Simulation summary

Crystal  Symmetry  Case  Functional  Remark  Result
Cu(111): CHCHCHCHCHCH* → 2 CHCHCH*  -  -  optB88-vdW//rev-vdW-DF2  not checked against measurements  reaction energy with each species adsorbed separately 1.27 eV
wurtzite GaN with germanium substituted on 18.8% of cation sites and a compensating cation-vacancy concentration of 6.25% of cation sites  -  stress-free, one quasi-random Ga36Ge9N48 cell  DFT-LDA  not checked against measurements  vL along c at constant D 7.76 km/s
amorphous Ga-Zn mixed oxide with a molar Ga-to-Zn ratio of 1:5  -  Zn atom (bonded to 5 O; 3.25 Å from the defect) at interstitial H (charge +1; as a hydroxyl; nearest metals Zn at 2.4 Å, Zn at 2.4 Å, Zn at 2.6 Å, Zn at 2.8 Å and Zn at 2.8 Å)  HSE06 on r²SCAN geometries  such values missed their lab check; a learned potential made the glass; includes a lasting rearrangement of the glass  ⁶⁷Zn NMR quadrupolar coupling parameter C_Q -18.1 MHz
diamond (C)  -  substitutional gadolinium, with the pure elements as reservoirs  rev-vdW-DF2 with HSE06 band edges  not converged with the cell's size; the guest's 4f shell is frozen; not checked against measurements  formation energy with the Fermi level at midgap 17.00 eV; most stable charge state with the Fermi level at midgap -1 e
two H sitting in one O vacancy of amorphous In-Ga-Zn oxide having In:Ga:Zn = 10:1:1  -  mean over sites  HSE  a learned potential made the glass; not checked against measurements  ΔE_fill per H from H2 gas, empty vacancy q = 0, filled vacancy q = 0, EF at CBM (negative = energetically favourable) 0.25 eV; ΔE_fill per H from H2 gas, empty vacancy q = +2, filled vacancy q = 0, EF at CBM (negative = energetically favourable) 0.50 eV
formation of [NbO(C5H7O2)(OH)2(H2O)] from [NbO(OH)3(H2O)2] and C5H8O2 in aqueous solution with release of 2 H2O  -  ligand, in any protonation state: acetylacetonate  DLPNO-CCSD(T)/CBS//B3LYP-D4 plus ωB97M-V/SMD solvation with no outer waters  not checked against measurements, and ωB97M-V/SMD's mean absolute error on binding constants is 8.1 log units  base-10 logarithm of the equilibrium constant at 25 °C 5.9
isolated neutral Ni–Ni diatomic system  -  lowest electronic state found, relative to the separate atoms  scalar-relativistic r²SCAN  not checked against measurements  pair potential V(r) at r = 1.2 Å 25.61 eV; pair potential V(r) at r = 1.3 Å 14.55 eV; pair potential V(r) at r = 1.4 Å 7.729 eV; pair potential V(r) at r = 1.5 Å 3.549 eV; pair potential V(r) at r = 1.6 Å 1.007 eV; pair potential V(r) at r = 1.8 Å -1.421 eV
H adatom on Ir(111) precovered with 3.9 C atoms per nm²  -  1.03 nm² cell  rev-vdW-DF2  the layer rearranges into a lower form than its reference; the search may have missed a lower arrangement of the layer  shortest H–Ir bond length between adsorbate and surface 1.60 Å
AlN(0001), with NH2 on three in four of the top Al atoms and NH3 on the rest  -  reaction N-H* + HfCl4 → N-HfCl3* + HCl, 1.00 nm² cell, gas at 10 Pa  transition-state theory on optB88-vdW//r²SCAN+rVV10  r2SCAN+rVV10 missed its lab check on sticking probabilities; the polar slab has an unscreened field  Arrhenius activation energy of the reaction from the adsorbed state at 250 °C 0.84 eV; log10 of the first-order rate constant for reaction of the adsorbed species, in s⁻¹, at 250 °C 5.2; log10 of the rate constant of the reverse reaction in s⁻¹ at 250 °C 5.6; log10 of the reaction probability per impingement at T = 250 °C -0.3
CoSi(100) slab with one Cl atom substituted at the Si site 3.0 Å below its Co/Si-terminated surface  -  -  RPBE on rescaled rev-vdW-DF2 geometries  the same calculation in rev-vdW-DF2 missed its lab check on pure metals; reference state: run without spin, though it may be magnetic  energy of the impurity at this site relative to the same kind of site 4.4 Å deep (negative means more stable here) -0.31 eV
isolated N⁰–Ti⁰ atom pair  -  lowest electronic state found, spin-unrestricted  scalar-relativistic r²SCAN  -  net number of unpaired spins at a separation of 0.8 Å 3; net number of unpaired spins at a separation of 0.9 Å 1; net number of unpaired spins at a separation of 1 Å 1; net number of unpaired spins at a separation of 1.1 Å 1; net number of unpaired spins at a separation of 1.2 Å 1; net number of unpaired spins at a separation of 1.3 Å 1
α-Al2O3  -  interstitial tungsten, with the pure elements as reservoirs  HSE  a lower state may be missing; a hybrid suits this metal reservoir poorly; not checked against measurements  formation energy in the +2 charge state with the Fermi level at the valence band maximum 2.10 eV; formation energy in the +1 charge state with the Fermi level at the valence band maximum 7.57 eV; formation energy in the 0 charge state with the Fermi level at the valence band maximum 13.76 eV; formation energy in the -2 charge state with the Fermi level at the valence band maximum 27.94 eV
slab model of the tetragonal ZrO2 (001) surface (P42/nmc, free-standing, 2 cation layers)  -  indexed on a 3.6 × 3.6 × 5.2 Å cell, bare  r²SCAN+rVV10  not checked against measurements; the k-mesh can miss a band edge  two-surface average ionization energy (IE) 7.62 eV; χ (mean of both faces) 3.44 eV; computed bandgap (counting any surface states) 4.18 eV
gaseous HfH(vinyl)3⁺  -  doublet, rearranged, cation of: hydridotrivinylhafnium  ωB97X-D3(BJ)  -  shortest hafnium–carbon distance 2.140 Å
[PtCl2(H2O)2] = [PtCl2(OH)(H2O)]⁻ + H⁺ in aqueous solution  -  -  LC-ωPBE-D3(BJ)/SMD//B3LYP-D4 with no outer waters and a literature proton hydration energy  the same calculation in ωB97M-V/SMD missed its lab check; the method's mean absolute error on like measurements is 4.1 log units  pKa value at 25 °C 6.3
[Ni(NH2O)(H2O)5]+ in aqueous media  -  octahedral, triplet, ligand bound by 1 amine N; ligand, in any protonation state: hydroxylamine  B3LYP-D4/C-PCM with no outer waters  -  Ni–N coordination bond length for the ligand's amine group 2.069 Å; shortest Ni–O(aqua) bond length 2.101 Å; length of the longest nickel–water bond 2.127 Å
gaseous SiF4  -  name: silicon tetrafluoride  binary-encounter-Bethe (BEB) theory on Hartree-Fock orbitals with an ωB97M-V threshold  not checked against measurements; its ionization threshold is unsure  total electron-impact ionization cross section Q_ion(20 eV) 0.329 Å²; total electron-impact ionization cross section Q_ion(30 eV) 2.06 Å²; total electron-impact ionization cross section Q_ion(50 eV) 4.21 Å²; total electron-impact ionization cross section Q_ion(70 eV) 5.23 Å²; total electron-impact ionization cross section Q_ion(100 eV) 5.78 Å²; total electron-impact ionization cross section Q_ion(200 eV) 5.49 Å²
gaseous HfCl2(OiPr)2  -  -  PBE0-D3(BJ)  -  molecular dipole moment 4.49 D; energy of the highest occupied molecular orbital -8.35 eV; computed HOMO/LUMO gap, ΔEH-L 7.84 eV; E_ZPE 521.0 kJ mol⁻¹; standard entropy S° at 298 K 567 J/(mol K); harmonic IR peak position of the most intense band 1228 1/cm
an isolated pair of neutral N and Nb atoms  -  lowest electronic state found, relative to the separate atoms  scalar-relativistic LDA  not checked against measurements  pair potential V(r) at r = 0.45 Å 808.5 eV; pair potential V(r) at r = 0.5 Å 599.8 eV; pair potential V(r) at r = 0.6 Å 343.3 eV; pair potential V(r) at r = 0.7 Å 196.6 eV; pair potential V(r) at r = 0.8 Å 109.7 eV; pair potential V(r) at r = 0.9 Å 59.15 eV
the gas-phase ion-pair formation e⁻ + Te(OH)(OiPr) → Te(OiPr)⁺ + OH⁻ + e⁻  -  -  PBE0-D3(BJ)//ωB97X-D3(BJ)  not checked against measurements  thermochemical threshold Eth(0 K) 9.18 eV
H-terminated Ge(111) (one H per surface Ge atom)  -  etch step (*Ge)3GeH + HBr(g) → (*Ge)3GeBr + H2(g) (HBr replacing H), 1.25 nm² cell  RPBE//r²SCAN+rVV10  not checked against measurements  initial-state adsorption energy Ead (negative for binding) 0.05 eV; relative energy of the separated products (separated reactants = 0) -0.71 eV; adsorbed product complex energy with respect to the isolated reactants -0.71 eV; desorption energy of the gas-phase product 0.00 eV
Si3N4  P6_3/m  cleavage along the (10-11) plane, β-Si3N4-type structure, cut between atomic planes 0.26 Å apart, with N outermost on both sides  r²SCAN  not checked against measurements; may depend on the slab's thickness  work of cleavage into two relaxed (1×1) surfaces 6.20 J/m2
amorphous In-Ga-Zn-O (In:Ga:Zn = 4:2:3)  -  Zn atom (bonded to 4 O at 1.87 to 2.03 Å), defect-free, quenched sample 2  r²SCAN  such values missed their lab check; a learned potential made the glass  ⁶⁷Zn NMR quadrupolar coupling parameter C_Q 20.4 MHz; asymmetry parameter η of the electric field gradient tensor 0.58
amorphous InGaZnO4 of low density (4.75 g/cm³)  -  O atom (bonded to 1 In, 2 Ga and 1 Zn; to 1 In and 2 Ga without the defect; 2.86 Å from the defect) at interstitial H (charge -1; as H on metal; nearest metals Ga at 1.5 Å, Ga at 3.2 Å and In at 4.0 Å)  HSE06 on r²SCAN geometries  such values missed their lab check; a learned potential made the glass; usually not the lowest form at this charge  ¹⁷O QCC (C_Q) 1.91 MHz
vacuum-separated Hf0.5Zr0.5O2 (210) slab containing 3 cation planes and constructed from the antipolar orthorhombic structure (space group Pbca)  -  indexed on a 10.0 × 5.2 × 5.1 Å cell, Hf and Zr in alternate planes, bare  one-shot HSE06 on r²SCAN+rVV10 orbitals and geometries  not checked against measurements; it may have no barrier to the lower form; only metastable  surface energy per unit area (mean of both faces) 1.77 J/m2; energy with respect to the bulk monoclinic (P21/c) phase 1406.8 meV per cation
YSi  Cmcm  0.2 at.% excess Y  RPBE + transition-state theory with r²SCAN vibrations  the same calculation in r2SCAN missed its lab check on diffusion in compounds; a lower path may exist  local Arrhenius slope −kB ∂ln D/∂(1/T) at 300 °C for net-transport, non-tracer D of Si along c 1.10 eV; log₁₀(Dc / cm² s⁻¹) for net Si transport at 100 °C (non-tracer) -17.6; log₁₀(Dc / cm² s⁻¹) for net Si transport at 300 °C (non-tracer) -12.4; log₁₀(Dc / cm² s⁻¹) for net Si transport at 400 °C (non-tracer) -11.0
the gas-phase ligand exchange SiH3N(CH3)2 + AlCl3 → SiH2ClN(CH3)2 + AlHCl2  -  -  ωB97X-D3(BJ)  -  ΔS‡ (298 K, 1 bar, singlet path, vs. separated reactants) -176.2 J/(mol K); ZPE contribution to ΔH‡ relative to the separated reactants on the singlet surface 7.4 kJ mol⁻¹
half-Heusler ZrNiBi  -  r2SCAN structure  r²SCAN with spin–orbit coupling  -  average Fermi velocity 4.69 ×10⁵ m/s
amorphous In-Ga-Zn-O (In:Ga:Zn = 2:2:1)  -  Ga atom (neighbours O at 1.86, 1.88 and 1.90 Å; H at 1.58 Å; nearest metal Zn at 3.08 Å; 1.58 Å from the defect) at interstitial H (charge -1; as H on metal; nearest metals Ga at 1.6 Å, In at 2.5 Å, Zn at 3.3 Å, Zn at 3.3 Å and In at 3.3 Å)  LAK on r²SCAN geometries  such values missed their lab check; a learned potential made the glass; usually not the lowest form at this charge  NQCC C_Q for Ga-71 -15.1 MHz; asymmetry parameter η of the electric field gradient tensor 0.41
gaseous IrH(chd)  -  name: (1,3-cyclohexadiene)hydridoiridium  ωB97M-V without VV10//ωB97X-D3(BJ)  -  dipole moment μ 2.44 D
isolated Co⁰–Mo⁰ atom pair  -  lowest electronic state found, relative to the separate atoms  scalar-relativistic CCSD(T)  not checked against measurements  pair potential V(r) at r = 1.3 Å 19.52 eV; pair potential V(r) at r = 1.4 Å 10.66 eV; pair potential V(r) at r = 1.5 Å 5.652 eV; pair potential V(r) at r = 1.6 Å 2.695 eV
amorphous In-Ga oxide (In:Ga = 1:1)  -  O atom (bonded to 4 In; 3.21 Å from the defect) at interstitial H (charge -1; as H on metal; nearest metals Ga at 1.7 Å, Ga at 2.2 Å, In at 2.3 Å, In at 2.9 Å and Ga at 3.1 Å)  r²SCAN  not checked against measurements; a learned potential made the glass; usually not the lowest form at this charge; includes a lasting rearrangement of the glass; without the cell's charged background, about 0.2 eV higher per unit of positive charge; with the core hole its sign may differ  initial-state O 1s core-level binding energy shift relative to the O average in the defect-free film 0.28 eV; change in the atom's initial-state O 1s binding energy on introducing the defect -0.07 eV